Within r2SCAN+rVV10, C2H2 on the fully Si–H terminated Si(111) surface (coverage 0.87 per nm², intact) is found to have a vacuum-level change caused by the adsorbate of -0.02 eV.